Calculated properties

- hexagonal La2O3 (P-3m1), Zr on La's site next to interstitial O, charge 0, spin 1/2, about Cs symmetry, nucleus: La with 7 O at 2.37 to 2.72 Å, 2.42 Å from the atom with the most spin: PBEsol on HSE06 geometries (remark: this charge is never the stable one; the isotropic part lacks core polarization) ¹³⁹La Fermi contact hyperfine coupling 58.0 MHz, b(¹³⁹La) (A∥ = a_iso + 2b) 23.5 MHz